- Bi$_{2}$NbHf$_{3}$P$_{2}$ (space group #156): r2SCAN (remark: without LO-TO splitting) highest optical phonon frequency at Γ 391 cm-1
- MoRu5 (space group P-62m): HSE06 formation energy -0.04 eV per atom